r2SCAN+rVV10 run on low-cristobalite SiO2(101) (single-silanol coverage: 4.9 nm⁻²), loss peak (mostly the O-H stretch of hydrogen-bonded OH bonded to Hf and Si) in the infrared difference spectrum (after less before, reacting groups only, field normal to the surface, 20 cm-1 line width) of the step O-HfBr3* + H2S → O-HfBr2(SH)* + HBr (earlier: HfBr4 binds at O-H and loses Br as HBr), supercell cross-section 1.6 nm² (remark: not checked against measurements; the product may have lower forms) finished: infrared (IR) absorption intensity lost per simulation cell, as for one line of the same height = 1.3 km/mol
r2SCAN ΔSCF on r2SCAN+rVV10 geometries run on bare, unpassivated (101) surface of the anatase polymorph of TiO2, Si atom (bonded to 3 H and N; one of 3 alike) of intact adsorbed trisilylamine, at a coverage of 0.86/nm² (remark: not checked against measurements; at best metastable, as a reacted form is lower) finished: Si 2p3/2 core-level shift (CLS) referenced to Si coordinated by 3 H and N in gas-phase SiH3(NSi2H6) = -0.32 eV, ΔEIS(Si 2p3/2) vs. Si bonded to 3 H and N in gaseous SiH3(NSi2H6) = 0.90 eV, final-state relaxation contribution to the Si 2p3/2 BE shift with respect to the Si atom bonded to 3 H and N in the gas-phase SiH3(NSi2H6) molecule = -1.22 eV